Simulation summary

r2SCAN shifted to the HSE06 gap run on TiBiSbO6 [#149] finished: static refractive index n(0) = 2.23, high-frequency dielectric constant = 4.95, index of refraction n for 589 nm light = 2.31, zero-frequency electronic birefringence Δn(0) = 0.037, Δn at 589 nm = 0.030, ν_d = 19
r2SCAN shifted to the HSE06 gap run on InLiAs2O7 [#5] finished: static refractive index n(0) = 1.75, high-frequency dielectric constant = 3.05, index of refraction n for 589 nm light = 1.77, zero-frequency electronic birefringence Δn(0) = 0.028, Δn at 589 nm = 0.028, ν_d = 46
r2SCAN+U shifted to the HSE06 gap run on MnMgLa2O6 [#12] finished: static refractive index n(0) = 2.19, high-frequency dielectric constant = 4.78, index of refraction n for 589 nm light = 2.25, zero-frequency electronic birefringence Δn(0) = 0.034, Δn at 589 nm = 0.035, ν_d = 26
r2SCAN shifted to the HSE06 gap run on RbOH·H2O [#36] finished: static refractive index n(0) = 1.51, high-frequency dielectric constant = 2.29, index of refraction n for 589 nm light = 1.52, zero-frequency electronic birefringence Δn(0) = 0.035, Δn at 589 nm = 0.037, ν_d = 71
r2SCAN+U shifted to the HSE06 gap run on Ge3MoF9 [#9] finished: static refractive index n(0) = 1.65, high-frequency dielectric constant = 2.73, index of refraction n for 589 nm light = 1.69, zero-frequency electronic birefringence Δn(0) = 0.028, Δn at 589 nm = 0.032, ν_d = 26
r2SCAN+rVV10 shifted to the HSE06 gap run on BaIn2As2 [P2/m] finished: static refractive index n(0) = 3.44, high-frequency dielectric constant = 11.9, index of refraction n for 589 nm light = 4.28, zero-frequency electronic birefringence Δn(0) = 0.139, Δn at 589 nm = 0.282, E_onset (direct absorption, α = 1/μm) = 1.04 eV
r2SCAN shifted to the HSE06 gap run on MgAg2Rb3F9 [#164] finished: static refractive index n(0) = 3.32, high-frequency dielectric constant = 11.0, index of refraction n for 589 nm light = 0.20, zero-frequency electronic birefringence Δn(0) = 1.268, Δn at 589 nm = 0.269, E_onset (direct absorption, α = 1/μm) = 0.41 eV
r2SCAN+rVV10 shifted to the HSE06 gap run on AuZnRbS2 [#67] finished: static refractive index n(0) = 2.30, high-frequency dielectric constant = 5.30, index of refraction n for 589 nm light = 2.45, zero-frequency electronic birefringence Δn(0) = 0.225, Δn at 589 nm = 0.355, E_onset (direct absorption, α = 1/μm) = 2.84 eV